Formula  Symmetry  Theory  Remark  Isotropic aggregate VS [km s⁻¹]  Debye characteristic temperature from elastic data [K]
In3GaTeSe2S  Pm  PET-MAD-S 1.6 (machine-learned potential)  -  1.774  194.2
MgIn2Hf3Ir6  Immm  PET-OMat-S (machine-learned potential)  -  2.369  306.9
YGaSi2O7  C2  r²SCAN  -  4.043  598.6
Co4As3PSeS3  R3  GGA-PBEsol  -  4.254  581.5
Cu2TlGaSe4  I-4  PET-OMAD-S (machine-learned potential)  -  1.853  216.9
Ag2MnZrSe4  Fmm2  HSE  -  1.395  155.8
HfZrCr3Mo  R3m  PET-OMat-S (machine-learned potential)  -  2.612  348.0
MgCdHgSe3  Cm  GGA-PBEsol  -  1.603  177.7
Zr2VIn3  R-3m  GGA-PBEsol  -  2.923  354.8
Mg2ZrTiO6  C2/m  GGA-PBEsol  -  4.603  689.5
CsRbSbF5  Amm2  PET-MAD-S 1.6 (machine-learned potential)  -  1.418  173.9
RbVOBr2Cl2  C2  PET-OMat-S (machine-learned potential)  doubtful: it relaxed to a cell whose proportions differ from the given one's by over 8%  1.051  107.8
K2MgGeSe2S2  C2  PET-MAD-S 1.6 (machine-learned potential)  -  2.184  245.0
Al2S2Se  Cc  GGA-PBEsol  -  2.734  318.4
MgScInGa  Pmmm  HSE12s  -  3.105  375.1
IrRh5Co4  Cmmm  PET-OMat-S (machine-learned potential)  not the ground state  3.178  445.0